Q: What does PET-OMAD-S (machine-learned potential) give for In2AlScO6 (space group No. 146) (ε_[0001] = -4.5%, uniaxial)?
A: The strain energy per atom is 13.00 meV per atom and the uniaxial stress (tension positive) is -8.143 GPa.